Computed values

| crystal | system | theory | remark | result |
|---|---|---|---|---|
| OH-terminated m-HfO2(-111) (terminal OH: 2.3 nm⁻², bridging OH: 2.3 nm⁻²) | surface O atom (bonded to 3 Hf, and to Si of the adsorbate; 1.2 Å below the adsorbate-free surface's top heavy atom) beside intact adsorbed Si2H6, 0.76 nm⁻² coverage | r²SCAN+rVV10 | - | d_min(O–Hf) 2.25 angstrom; maximum bond distance r_max(O–Hf) 2.39 angstrom; O–Si bond length to the adsorbate 1.72 angstrom |
| amorphous InGaZnO4 | O atom (bonded to 1 In, 1 Ga and 2 Zn; 3.22 Å from the defect) at an O vacancy (charge +2; the missing O was bonded to 1 In, 1 Ga and 1 Zn; nearest metals In at 2.1 Å, Zn at 2.2 Å, Ga at 2.4 Å, Zn at 2.9 Å and Zn at 3.0 Å) | LAK on r²SCAN geometries | such values missed their lab check; a learned potential made the glass | ¹⁷O NMR quadrupolar coupling parameter C_Q 2.55 MHz |
| gas-phase ion-pair formation e⁻ + GaMe2(NSi2H6) → GaMe(NSi2H6)⁺ + CH3⁻ + e⁻ | - | ωB97M-V//ωB97X-D3(BJ) | not checked against measurements | thermodynamic threshold (T = 0 K) 9.43 eV |
| 4H-silicon carbide | Cr replacing C, at the 2a Wyckoff position with 4 Si nearest neighbours, average distance 1.89 Å | DFT-r2SCAN | - | nearest-neighbor Cr-C distance (charge state +3) 1.98 angstrom; off-center displacement of Cr (charge state +3) 1.57 angstrom; nearest-neighbor Cr-C distance (charge state +1) 2.15 angstrom; off-center displacement of Cr (charge state +1) 1.31 angstrom; nearest-neighbor Cr-Si distance (charge state 0) 2.12 angstrom; off-center displacement of Cr (charge state 0) 1.08 angstrom |
| gaseous Se(NMe2)⁺ | singlet, cation of: (dimethylamido)selenium | ωB97X-D3(BJ) | - | zero-point energy correction 2.270 eV |
| hexagonal gallium nitride | Au replacing Ga, total magnetic moment 2 μB for q = 0 and 1 μB for q = -1 | HSE06 + one-dimensional multiphonon theory | from an extrapolated curve; other routes probably dominate; such values missed their lab check badly, and real capture can be far faster | direct multiphonon-emission cross section for conduction-band electron capture at 300 K, q = 0 7.9e-22 cm²; direct multiphonon-emission cross section for conduction-band electron capture at 150 K, q = 0 1.4e-22 cm²; direct multiphonon-emission cross section for conduction-band electron capture at 450 K, q = 0 5.5e-21 cm²; nonradiative electron capture coefficient at 300 K, direct multiphonon emission, for a center initially in charge state 0 2.1e-14 cm³/s; thermal activation energy of σn near 300 K, electron capture at q = 0 0.10 eV; direct nonradiative multiphonon hole capture cross section at T = 300 K, initial charge state -1 1.7e-19 cm² |
| clean TiN(100) | reaction SiMe2(nBu)(NMe2) → SiMe2(nBu)* + NMe2* (SiMe2(nBu)(NMe2) = butyl(dimethylamino)dimethylsilane), in-plane cell area 1.16 nm², pressure of the gas 10 Pa | transition-state theory on r²SCAN+rVV10 | this method missed its lab check on sticking probabilities; crowded by its periodic images; with estimated vibrations | log₁₀ of the Arrhenius prefactor for the surface reaction starting from the adsorbed state, in s⁻¹, at 250 °C 12.3; log10[k(250 °C)/s⁻¹] for the adsorbed precursor state reacting 0.4 |
| clean Ru(0001) | HfCl4 adsorbed on a full inhibitor layer of methanethiol (bound by MeSH → CH3S* + ½ H2; 6.3 per nm²), less one molecule per cell,, 1.57 nm² surface unit cell | transition-state theory on optB88-vdW//r²SCAN+rVV10 | not checked against measurements; with estimated vibrations | Arrhenius activation energy of molecular desorption at 250 °C 1.49 eV; lg(k_des/s⁻¹), molecular desorption, T = 150 °C -0.2; lg(k_des/s⁻¹), molecular desorption, T = 250 °C 3.2; lg(k_des/s⁻¹), molecular desorption, T = 350 °C 5.5 |